Calculated properties

crystal; space group; method; ΔEf [eV atom⁻¹]
Pt₂CuGa; P4/mmm, no. 123; r²SCAN; -0.46
Zr₇Mo; Im3̄m, no. 229; GGA-PBE; 0.12